Compound	Symmetry	System	Theory	Remark	Effective formation energy at low temperature (stoichiometric crystal) [eV]
Ru2Si	Pnma	single additional Ru atom, in a Si site, the original Si pushed off it	PBEsol + dilute-defect thermodynamics	not checked against measurements; may depend on the cell's size	3.75